compound; space group; case; functional; max. displacement of host atoms [Å]
Se; P3121; neutral O interstitial, under -0.8% of biaxial strain in the (0001) plane, 27-atom cell; DFT (PBE); 0.482
Hf3NbO8; Pmm2; neutral O vacancy (site 6 of 6), 24-atom cell; DFT (PBE); 0.108